According to rev-vdW-DF2//r2SCAN+rVV10, the reaction [C8H17S]* + Mo(CO)6 → [C8H17S]Mo(CO)5* + CO at a full inhibitor layer of 1-octanethiol (bound by OctSH → C8H17S* + ½ H2; 5.6 per nm²), less one molecule per cell, on bare TiN(100) (1.78 nm² cell) (remark: not checked against measurements; from a constrained structure, not a true saddle; the reference layer relaxed to a lower form) has a saddle-point energy relative to the isolated reactants of 3.05 eV.